formula & method & remark & reaction energy without zero-point or thermal corrections [eV] & Gibbs free energy of reaction at 200 °C and 1 bar partial pressure of each gas [eV] & Gibbs free energy of reaction at 300 °C and 1 bar partial pressure of each gas [eV] & Gibbs free energy of reaction at 400 °C and 1 bar partial pressure of each gas [eV] \\
\hline
the reaction Ni(PF3)4(g) + 2 Al(CH3)2Cl(g) + 3/2 H2(g) → NiAl(s) + Al(CH3)Cl2(g) + 4 PF3(g) + 3 CH4(g) & RPBE//rev-vdW-DF2 & this method missed its lab check, putting depositions too far uphill & -1.74 & -3.96 & -4.41 & -4.85 \\
the reaction MoO2I2(g) + 4 BH3(g) → Mo(s) + 2 BH2OH(g) + 2 BH2I(g) + H2(g) & optB88-vdW//rev-vdW-DF2 & this method missed its lab check, putting depositions too far uphill & -3.38 & -3.15 & -3.15 & -3.14 \\